{"compound": "cubic Po31Tb32Zn", "space_group": "Pm-3m, No. 221", "method": "r²SCAN+rVV10", "V/N [Å^3/atom]": 31.3}
{"compound": "triclinic AsBaHf7O16", "space_group": "P1, No. 1", "method": "r²SCAN0", "V/N [Å^3/atom]": 12.8}